[r²SCAN] LiAm(CO3)2 (#15): electron density of states mass = 8.5 m_e, effective density of conduction states at 300 K = 6.2e+20 per cm³, distance to the next conduction band of its spin = 0.00 eV, distance to the conduction bottom of the other spin = 2.60 eV, hole mass = 14 m_e, hole density of states mass = 9.1 m_e
[r2SCAN+U] LuMn2O5 (#55): electron density of states mass = 4.4 m_e, effective density of conduction states at 300 K = 2.3e+20 per cm³, distance to the next conduction band of its spin = 0.00 eV, hole mass = 7.1 m_e, hole density of states mass = 7.1 m_e, effective density of valence states at 300 K = 4.7e+20 per cm³
[r²SCAN] Cu2ZnF8 (P21/c): electron density of states mass = 2.6 m_e, effective density of conduction states at 300 K = 1.1e+20 per cm³, distance to the next conduction band = 0.00 eV, hole mass = 4.6 m_e, hole density of states mass = 15 m_e, effective density of valence states at 300 K = 1.4e+21 per cm³
[r²SCAN] Mg2Sn3O8 (C2/m): electron density of states mass = 0.32 m_e, effective density of conduction states at 300 K = 4.6e+18 per cm³, distance to the next conduction band = 3.80 eV, hole mass = 2.7 m_e, hole density of states mass = 12 m_e, effective density of valence states at 300 K = 1e+21 per cm³
[r²SCAN] TlMgRuF6 (#8): electron density of states mass = 20 m_e, effective density of conduction states at 300 K = 2.3e+21 per cm³, distance to the next conduction band of its spin = 0.06 eV, hole density of states mass = 21 m_e, effective density of valence states at 300 K = 2.4e+21 per cm³, distance to the next valence band of its spin = 0.14 eV
[r²SCAN] barium americate (BaAmO3) (#74): electron density of states mass = 1.9 m_e, effective density of conduction states at 300 K = 6.5e+19 per cm³, distance to the next conduction band of its spin = 0.75 eV, distance to the conduction bottom of the other spin = 2.02 eV, hole mass = 3.8 m_e, hole density of states mass = 7.9 m_e
[r²SCAN] Na2PbNpO6 (#14): electron density of states mass = 3.0 m_e, effective density of conduction states at 300 K = 1.3e+20 per cm³, distance to the next conduction band of its spin = 0.08 eV, hole density of states mass = 37 m_e, effective density of valence states at 300 K = 5.6e+21 per cm³, distance to the next valence band of its spin = 0.37 eV
[r²SCAN] Zr2Rh2BiSb (Pm): electron density of states mass = 3.6 m_e, effective density of conduction states at 300 K = 1.7e+20 per cm³, distance to the next conduction band = 0.00 eV, hole mass = 0.57 m_e, hole density of states mass = 1.5 m_e, effective density of valence states at 300 K = 4.8e+19 per cm³
[r2SCAN+rVV10] KNa2TlCl6 (#146): electron density of states mass = 1.4 m_e, effective density of conduction states at 300 K = 4e+19 per cm³, distance to the next conduction band = 3.92 eV, hole mass = 22 m_e, hole density of states mass = 31 m_e, effective density of valence states at 300 K = 4.3e+21 per cm³
[r²SCAN] Ba3Lu2O5F2 (#139): electron density of states mass = 0.55 m_e, effective density of conduction states at 300 K = 1e+19 per cm³, distance to the next conduction band = 0.15 eV, hole mass = 1.7 m_e, hole density of states mass = 5.3 m_e, effective density of valence states at 300 K = 3.1e+20 per cm³
[r2SCAN+rVV10] C12H10Br3N2Sb (#2): electron density of states mass = 4.0 m_e, effective density of conduction states at 300 K = 2e+20 per cm³, distance to the next conduction band = 0.11 eV, hole mass = 7.6 m_e, hole density of states mass = 6.4 m_e, effective density of valence states at 300 K = 4e+20 per cm³
[r²SCAN] Cs3ReO5 (#63): electron density of states mass = 2.3 m_e, effective density of conduction states at 300 K = 8.5e+19 per cm³, distance to the next conduction band = 0.16 eV, hole mass = 28 m_e, hole density of states mass = 22 m_e, effective density of valence states at 300 K = 2.7e+21 per cm³
[r2SCAN+rVV10] Tl3ThCl7 (Cm): electron density of states mass = 5.7 m_e, effective density of conduction states at 300 K = 3.4e+20 per cm³, distance to the next conduction band = 0.04 eV, hole mass = 1.9 m_e, hole density of states mass = 3.6 m_e, effective density of valence states at 300 K = 1.7e+20 per cm³
[r²SCAN] Na3PaO4 (#65): electron density of states mass = 11 m_e, effective density of conduction states at 300 K = 9.8e+20 per cm³, distance to the next conduction band = 0.40 eV, hole mass = 2.8 m_e, hole density of states mass = 3.1 m_e, effective density of valence states at 300 K = 1.4e+20 per cm³
[r2SCAN+rVV10] Mo2TeSe3 (P-6m2): electron density of states mass = 2.8 m_e, effective density of conduction states at 300 K = 1.2e+20 per cm³, distance to the next conduction band = 0.00 eV, hole mass = 0.97 m_e, hole density of states mass = 2.5 m_e, effective density of valence states at 300 K = 9.6e+19 per cm³
[r²SCAN] MgIrNbO6 (P42nm): electron density of states mass = 10 m_e, effective density of conduction states at 300 K = 8.1e+20 per cm³, distance to the next conduction band of its spin = 0.00 eV, hole mass = 6.1 m_e, hole density of states mass = 9.9 m_e, effective density of valence states at 300 K = 7.9e+20 per cm³
[r²SCAN] Ba6Mg11F34 (#2): electron density of states mass = 0.52 m_e, effective density of conduction states at 300 K = 9.4e+18 per cm³, distance to the next conduction band = 1.04 eV, hole density of states mass = 19 m_e, effective density of valence states at 300 K = 2.1e+21 per cm³, distance to the next valence band = 0.35 eV
[r²SCAN] BaZrSi2O7 (#5): electron density of states mass = 3.1 m_e, effective density of conduction states at 300 K = 1.4e+20 per cm³, distance to the next conduction band = 0.19 eV, hole mass = 3.4 m_e, hole density of states mass = 7.7 m_e, effective density of valence states at 300 K = 5.3e+20 per cm³
[r2SCAN+rVV10] RbCu2SbBr6 (#148): electron density of states mass = 0.97 m_e, effective density of conduction states at 300 K = 2.4e+19 per cm³, distance to the next conduction band = 0.39 eV, hole mass = 18 m_e, hole density of states mass = 19 m_e, effective density of valence states at 300 K = 2.1e+21 per cm³
[r²SCAN] InGaMoO6 (#102): electron density of states mass = 0.92 m_e, effective density of conduction states at 300 K = 2.2e+19 per cm³, distance to the next conduction band = 0.96 eV, hole mass = 2.0 m_e, hole density of states mass = 1.9 m_e, effective density of valence states at 300 K = 6.6e+19 per cm³
[r2SCAN+U] Sr3Mn2TiO9 (#164): electron density of states mass = 4.2 m_e, effective density of conduction states at 300 K = 2.2e+20 per cm³, distance to the next conduction band of its spin = 0.00 eV, hole mass = 1.9 m_e, hole density of states mass = 4.7 m_e, effective density of valence states at 300 K = 2.5e+20 per cm³
[r²SCAN] LaSnSbO6 (#149): electron density of states mass = 0.47 m_e, effective density of conduction states at 300 K = 8e+18 per cm³, distance to the next conduction band = 1.44 eV, hole mass = 4.3 m_e, hole density of states mass = 15 m_e, effective density of valence states at 300 K = 1.5e+21 per cm³
[r²SCAN] K2YPuO4 (#10): electron density of states mass = 9.5 m_e, effective density of conduction states at 300 K = 7.3e+20 per cm³, distance to the next conduction band of its spin = 0.14 eV, hole density of states mass = 15 m_e, effective density of valence states at 300 K = 1.5e+21 per cm³, distance to the next valence band of its spin = 0.03 eV
[r2SCAN+rVV10] RaSe2 (#15): electron density of states mass = 2.4 m_e, effective density of conduction states at 300 K = 9.2e+19 per cm³, distance to the next conduction band = 0.00 eV, hole mass = 1.8 m_e, hole density of states mass = 4.4 m_e, effective density of valence states at 300 K = 2.3e+20 per cm³